| crystal | space group | case | theory | remark | result |
|---|---|---|---|---|---|
| unsupported (011) nanosheet comprising 8 cationic layers of orthorhombic Pca21-HfO2 | - | polar axis c, with 1 × (NH2⁻ added on the positive face and H⁺ added on the negative face) per 37 Å² cell | HSE06 on r2SCAN+rVV10 geometries | not checked against measurements; sensitive to the arrangement of H; the k-mesh can miss a band edge | E_vac − E_CBM(bulk) at the positive polar face 1.79 eV; EA (bulk band edge, negative polar face) 0.67 eV |
| lutetium-doped wurtzite AlN (33.3% of cation sites) | - | (0001) film at -2% biaxial strain, one quasi-random Al32Lu16N48 cell, lowest unconstrained path found for polarization reversal in 48 formula units | r2SCAN+rVV10 | - | cell volume per cation at the saddle point 24.43 Å3; c/a ratio at the transition state 1.651; calculated band gap (at the transition state) 3.30 eV |
| amorphous Al2O3 surface bearing 7.2 OH groups per nm² | - | reaction O-H* + GeCl4 → O-GeCl3* + HCl, 1.11 nm² cell | ωB97M-V//r2SCAN+rVV10 | r2SCAN+rVV10 missed its lab check on barriers; includes a surface proton's move; one patch of a glass that a learned potential made; the slab has a lower form | activation barrier relative to the adsorbed state 0.33 eV |
| the gas-phase reaction WO(OiPr)4 → W(O)H(OiPr)3 + Me2CO | - | - | PBE0-D3(BJ) | - | imaginary frequency of the transition state (absolute value) 289 1/cm; R_TS(C-H) for bond breaking 1.930 Å; R_TS(W-O) for bond breaking 2.244 Å; internuclear distance of the partially formed W-H bond in the activated complex 1.776 Å |
| HfZrO4 | Pc | Si on Hf's site next to a vacancy of Zr, polar orthorhombic phase, Hf and Zr in alternate (001) planes, charge -4, C1 symmetry, local vibrational mode: the highest of 4, mainly a stretch of O-Si | RPBE at r2SCAN's lattice | its lab check passed, but had no case like this | ω_harm 1034 1/cm |
| amorphous InGaZnO4 | - | O atom (bonded to 2 Ga and 1 Zn; 2.87 Å from the defect) at an O vacancy holding one H (charge -1; as H on metal; the missing O was bonded to 1 In, 1 Ga and 2 Zn; nearest metals Ga at 2.0 Å, In at 2.1 Å, Zn at 2.3 Å, Zn at 2.4 Å and In at 3.6 Å) | r2SCAN meta-GGA | not checked against measurements; a learned potential made the glass; it may ionize in a larger cell; metals trap two of the electrons, and in HSE06 such forms are almost never as stable as charge +1; without the cell's charged background, about 0.2 eV higher per unit of positive charge; with the core hole its sign may differ | initial-state chemical shift of the O 1s binding energy from its mean in the defect-free film -0.02 eV; initial-state O 1s core-level binding energy shift relative to the same atom in the defect-free structure -0.22 eV |
| zinc- and zirconium-codoped wurtzite AlN, with 16.7% and 16.7% of cation sites occupied, respectively | - | (0001) film at +2% biaxial strain, one quasi-random Al32Zn8Zr8N48 cell | r2SCAN meta-GGA | the same calculation in HSE06 missed its lab check | calculated band gap (counting any defect levels) 2.14 eV |
| clean (100)-oriented MgO surface | - | O atom (in CHO2; bonded to C, and to Mg of the surface; accepting an H bond from O; one of 2 alike) of reacted HCOOH (split into CHO2 (on Mg) and H (on O)), coverage 0.71 per nm² | PBEsol ΔSCF on r2SCAN+rVV10 geometries | not checked against measurements; other products may be lower | O 1s BE shift (reference: O attached to C in HCOOH vapor) -2.53 eV |
| amorphous SiO2 surface bearing 4.1 OH groups per nm² | - | tricarbonyl(trimethylenemethane)ruthenium adsorbed on a full inhibitor layer of trimethoxy(propyl)silane (bound by Si(nPr)(OMe)3 + H* → SiC5H13O2* + CH4O; 2.8 per nm²), less one molecule per cell,, 1.45 nm² cell | transition-state theory on r2SCAN+rVV10 | not checked against measurements; one patch of a glass that a learned potential made; the slab has a lower form; with estimated vibrations | Arrhenius activation energy of molecular desorption at 250 °C 0.73 eV; log10 of the pre-exponential factor for molecular desorption in s⁻¹ at 250 °C 17.6; 150 °C rate constant for desorption as the intact molecule, as log10(k/s⁻¹) 8.9; 250 °C rate constant for desorption as the intact molecule, as log10(k/s⁻¹) 10.6; 350 °C rate constant for desorption as the intact molecule, as log10(k/s⁻¹) 11.7 |
| clean TiN (100) facet | - | bis(ethylcyclopentadienyl)ruthenium adsorbed on a full inhibitor layer of ethanol (bound by EtOH → C2H5O* + ½ H2; 6.7 per nm²), less one molecule per cell,, 1.78 nm² cell | r2SCAN+rVV10 | its electronic state is in doubt | minimum distance between hydrogen atoms of the molecule and hydrogen atoms of the inhibitors 2.17 Å; precursor Ru height above the top non-hydrogen atom of the undisturbed layer 2.4 Å; adsorbate net charge from Bader analysis 0.02 e |
| interstitial O atom in the vicinity of the a-HfO2/a-In3GaZn2O8 interface | - | 5.8 Å into the amorphous In3GaZn2O8 from interface 2, bonded to 1 O at charge +2, bonded to 1 Ga + 2 In + 1 Zn at charge -2 | TASK | one site in one model; one charge is only metastable; the glass itself may hold the carrier; the defect moves or rebonds away from this site; not converged with the cell's size; the same calculation in HSE06 missed its lab check | (+1/0) charge transition level above the a-In3GaZn2O8 VBM -0.48 eV |
| gas-phase negative ion formation via e⁻ + RhCl(PF3)2 → Rh(PF3)2⁻ + Cl | - | - | ωB97M-V//ωB97X-D3(BJ) | not checked against measurements | 0 K thermochemical limit for the reaction 1.22 eV |
| amorphous mixed oxide of indium, gallium and zinc in the atomic proportions 1:3:2 | - | Zn atom (neighbours O at 2.02, 2.07, 2.08, 2.13, 2.19 and 2.33 Å; nearest metal Ga at 2.87 Å), defect-free, quenched sample 2 | HSE06 ΔSCF on r2SCAN geometries | not checked against measurements; a learned potential made the glass | ΔBE(Zn 2p) relative to the Zn mean in the defect-free film -0.47 eV |
| calcium- and titanium-codoped wurtzite AlN, with 25% and 25% of cation sites occupied, respectively | - | stress-free, one quasi-random Al24Ca12Ti12N48 cell | GGA-PBEsol | the same calculation in r2SCAN+rVV10 missed its lab check | ε_∞ perpendicular to c 6.01; high-frequency dielectric constant parallel to the c axis 6.18 |
| gaseous InHI | - | name: hydridoiodoindium | ωB97X-D3(BJ) | - | interatomic distance d(In-H) 1.758 Å; interatomic distance d(In-I) 2.650 Å; angle H-In-I 117 ° |
| CH3I adsorbed on the Al/Co-terminated CoAl(110) surface | - | - | detailed balance with unit sticking on r2SCAN+rVV10//rev-vdW-DF2 | the same calculation in rev-vdW-DF2 missed its lab check on binding energies; the slab's lower magnetic state isn't used | log10 of the thermal desorption rate constant k_des in s⁻¹ at 200 °C 2.8; log10 of the thermal desorption rate constant k_des in s⁻¹ at 300 °C 4.9; log10 of the thermal desorption rate constant k_des in s⁻¹ at 400 °C 6.4 |
| metal-ferroelectric-metal stack of (111)-oriented Pca2_1 ZrO2 and Cu(111) electrodes at zero bias | - | 6 cation planes thick, fcc Cu strained to fit the film, abrupt single-domain model, polarization counted from cubic fluorite | RPBE on r2SCAN+rVV10 geometries | not checked against measurements; the electrode is strained by up to 5.3% | E_⊥ in the film (normal to the film plane, negative if opposing P) -0.9 MV/cm |
| Ru(0001), with a quarter layer of O in hcp hollows (2×2) | - | O atom (in CO; bonded to C) of reacted Cr(CO)6 (split into C5CrO5 (on Ru) and CO (on Ru)), coverage 0.99 per nm² | r2SCAN ΔSCF on r2SCAN+rVV10 geometries | its lab check passed, but had no case like this; other products may be lower | Fermi-referenced O 1s XPS binding energy calibrated to a single measured peak 531.74 eV |
| the gas-phase ion-pair formation e⁻ + PH2(iPr) → PH2⁻ + iPr⁺ + e⁻ | - | - | ωB97M-V//ωB97X-D3(BJ) | not checked against measurements | 0 K thermochemical limit for the reaction 8.86 eV |
| silicon (100) surface, initially bare with p(2×2) buckled dimers, after adsorption of 1.7 × 10¹⁴ HF molecules/cm² | - | 1.18 nm² cell | rev-vdW-DF2//r2SCAN+rVV10 | r2SCAN+rVV10 missed its lab check on level shifts | ΔV_vac relative to the unmodified surface, referenced to the bulk-like potential in the slab interior 0.23 eV |
| amorphous mixed oxide of indium, gallium and zinc in the atomic proportions 2:2:1 | - | O atom (bonded to 1 In and 2 Ga; 2.70 Å from the defect) at interstitial H (charge -1; as a hydroxyl; nearest metals Ga at 2.3 Å, In at 2.6 Å, In at 2.7 Å, Ga at 2.7 Å and In at 2.9 Å) | r2SCAN meta-GGA | not checked against measurements; a learned potential made the glass; the structure isn't a minimum in HSE06; metals trap two of the electrons, and in HSE06 such forms are almost never as stable as charge +1; without the cell's charged background, about 0.2 eV higher per unit of positive charge; with the core hole its sign may differ | initial-state chemical shift of the O 1s binding energy from its mean in the defect-free film 0.07 eV; initial-state O 1s core-level binding energy shift relative to the same atom in the defect-free structure 0.08 eV |
| gas-phase reaction Ca(NEt2)2 → Ca(NEt2) + NEt2 | - | - | ωB97M-V//PBE0-D3(BJ) | not checked against measurements | bond strength as the dissociation enthalpy at T = 298 K 289.4 kJ/mol; Δ_rG (298 K, 1 bar) 236 kJ/mol; Δ_rG (500 K, 1 bar) 198 kJ/mol; Δ_rG (700 K, 1 bar) 160 kJ/mol |
| gas-phase dissociative ionization e⁻ + SiEtF2 → SiEtF + F⁺ + 2 e⁻ | - | - | ωB97M-V//ωB97X-D3(BJ) | not checked against measurements | 0 K thermochemical limit for the reaction 22.47 eV |
| the reaction WO2I* → WO2* + I* on Si-terminated tetragonal WSi2(112) | - | - | optB88-vdW//rev-vdW-DF2 | this method puts whole depositions too far uphill; the surface itself rearranges | reaction energy relative to isolated adsorbed species, without coadsorbate interactions 0.05 eV |
| gas-phase reaction TiCl4 + Si(CH3)(OSiH3)3 → Ti(CH3)Cl3 + SiCl(OSiH3)3 | - | second reactant: a molecular model of a methyl; surface modeled: a low-k organosilicate | r2SCAN-D4//ωB97X-D3(BJ) | not checked against measurements; another of the model's groups binds in the highest saddle, which may lie too low | Δ‡H at 298 K (singlet PES, referenced to separated reactants) 163.4 kJ/mol |
| gas-phase reaction SiH3(OMe) → SiH2 + MeOH | - | - | CCSD(T)//PBE0-D3(BJ) | not checked against measurements | enthalpy of reaction at 298 K 312.2 kJ/mol |
| β-silicon nitride | - | vacancy on the N sublattice paired with a Si-on-N antisite, charge -1, spin 1/2, on the N site with 3 Si at a mean 1.74 Å and the N site with 3 Si at a mean 1.74 Å, about C1 symmetry | HSE06 hybrid DFT | this charge is never the stable one | total spin population on the N atoms 0.24 electrons; total spin population on the Si atoms 0.76 electrons |
| P42/nmc tetragonal HfO2, Pb on 6.25% of cation sites, compensating O vacancies on 3.12% of O sites | - | stress-free, one quasi-random Hf30Pb2O62 cell | HSE06 hybrid DFT | not checked against measurements; the tetragonal cell is distorted, and is tetragonal only on average | smallest of the three pseudocubic lattice parameters 5.111 Å; pseudocubic lattice parameter b_pc, with a_pc ≤ b_pc ≤ c_pc 5.125 Å; max(a_pc, b_pc, c_pc) 5.181 Å |
| amorphous mixed oxide of indium, gallium and zinc in the atomic proportions 1:1:2 | - | O atom (bonded to 1 In, 1 Ga and 1 Zn at 1.85 to 2.15 Å), defect-free, quenched sample 6 | r2SCAN with semicore states | such values missed their lab check; a learned potential made the glass | ¹⁷O quadrupole coupling constant (C_Q) 6.71 MHz |
| amorphous In-Ga-Zn oxide (In:Ga:Zn = 2:1:2) | - | defect-free | r2SCAN with semicore states | such values missed their lab check; a learned potential made the glass | average absolute oxygen-17 quadrupole coupling constant C_Q (mean of 4 quenched samples) 3.17 MHz; mean absolute ¹⁷O quadrupolar coupling constant C_Q (minimum of 4 quenched samples) 3.04 MHz; average magnitude of the ¹⁷O quadrupole coupling constant C_Q, highest of 4 melt-quenched structures 3.37 MHz; scatter (1σ) of the mean size of the quadrupole coupling C_Q of ¹⁷O (over 4 quenched samples) 0.14 MHz; mean size of the quadrupole coupling C_Q of ⁶⁷Zn (mean over 4 quenched samples) 22.4 MHz; mean size of the quadrupole coupling C_Q of ⁶⁷Zn (lowest of 4 quenched samples) 20.2 MHz |
| Rh2LaSi2 | #139 | r2SCAN structure | r2SCAN + spin-orbit coupling | - | average carrier speed at the Fermi level 5.34 ×10⁵ m/s |
| substrate-free ZrO2 film 6 cation layers thick, cut parallel to the (100) plane of the antipolar Pbca crystal | - | indexed on a 10.1 × 5.3 × 5.1 Å cell, with 1 HF taken up on each face per 27 Å² cell | r2SCAN+rVV10 | not checked against measurements | average bond distance in metal layer 1 counting inward from the surface (mean of top and bottom) 2.098 Å; average bond distance in metal layer 2 counting inward from the surface (mean of top and bottom) 2.149 Å; average bond distance in metal layer 3 counting inward from the surface (mean of top and bottom) 2.152 Å |